Simulation summary

SrCu4As2 (space group R-3m)
functional: GGA-PBE
net magnetic moment: 0.00 μB per atom

NaLi3Au2Bi2 (space group Pm, #6)
functional: r²SCAN
net magnetic moment: 0.00 μB per atom

LiBF4 (space group I41/amd)
functional: PBE0
net magnetic moment: 0.00 μB per atom

Sr2AsF (space group P4/nmm)
functional: r²SCAN
net magnetic moment: 0.00 μB per atom

LiNiSi2 (space group Fm-3m)
functional: GGA-PBE
net magnetic moment: 0.00 μB per atom

γ-Ga (space group Cmcm)
functional: r²SCAN
net magnetic moment: 0.00 μB per atom

HfOsSi (space group P-62m, #189)
functional: DFT-LDA
net magnetic moment: 0.00 μB per atom

KLa2NbO6 (space group C2/m, #12)
functional: HSE
net magnetic moment: 0.00 μB per atom

BaSrSn (space group Pnma, #62)
functional: GGA-PBE
net magnetic moment: 0.00 μB per atom

CsRbNa2H4 (space group P4mm, #99)
functional: r²SCAN
net magnetic moment: 0.00 μB per atom

Ho2SeS2 (space group C2, #5)
functional: r²SCAN
remark: 4f moments left out
net magnetic moment: 0.00 μB per atom

Ca4N3 (space group Fd-3m, #227)
functional: r²SCAN
net magnetic moment: 0.14 μB per atom

CsAu2As (space group P41212, #92)
functional: r²SCAN
net magnetic moment: 0.00 μB per atom

Mn3FeSe5 (space group P1, #1)
functional: r²SCAN
net magnetic moment: 1.00 μB per atom

LaRhSb (space group Pnma, #62)
functional: r2SCAN+rVV10
net magnetic moment: 0.00 μB per atom

AgBaScSe3 (space group Cmcm, #63)
functional: r2SCAN+rVV10
net magnetic moment: 0.00 μB per atom

lanthanum ditelluride (space group P4/nmm, #129)
functional: GGA-PBE
net magnetic moment: 0.00 μB per atom

EuIrP (space group P213, #198)
functional: r²SCAN
net magnetic moment: 2.28 μB per atom

RbTiO2F (space group P4/mmm, #123)
functional: r2SCAN+rVV10
net magnetic moment: 0.00 μB per atom

NaZnP (space group P213, #198)
functional: HSEsol
net magnetic moment: 0.00 μB per atom

Fe2Cl3 (space group Cm)
functional: r2SCAN+U+rVV10
net magnetic moment: 0.00 μB per atom

Cu2ZnI4 (space group P-42m, #111)
functional: r2SCAN+rVV10
net magnetic moment: 0.00 μB per atom

NaCu2InI6 (space group Cm, #8)
functional: r²SCAN
net magnetic moment: 0.00 μB per atom

K2Y2H5 (space group R-3m, #166)
functional: GGA-PBE
net magnetic moment: 0.00 μB per atom